DFT results

NbLuO4 (P2/c) by DFT (PBEsol) → E_form -3.24 eV/atom